DFT results

compound & space group & case & theory & lowest optical phonon at the zone centre (negative if imaginary) [cm⁻¹] \\
\hline
HfN$_{2}$W & No. 187 & - & DFT-r2SCAN & 126.3 \\
orthorhombic silicon(IV) selenide & - & +1.5% biaxial strain in the (100) plane & rev-vdW-DF2 & 53.55 \\